Calculated properties

a 3-atom Zn cluster on bare RuO2(110), lowest flat-lying form; PBEsol (remark: the slab's magnetism may be an artefact); shortest Zn-Zn bond length in the cluster: 2.46 angstrom; shortest distance to a surface O atom: 1.88 angstrom; sum of the Bader charges of the cluster atoms: 1.65 e; μ_spin(cluster), Hirshfeld: 0.0 μB; cluster–support adhesion energy, E_adh (gas-phase cluster fixed in the adsorbed geometry as reference, positive for binding): 4.72 eV
additional H atom in a-Ta4N, averaged over cells; r²SCAN on a learned potential's geometries (remark: a learned potential made the glass; too high, as those sites weren't relaxed in DFT); median ΔE of the other sites relative to the lowest-energy site: 0.49 eV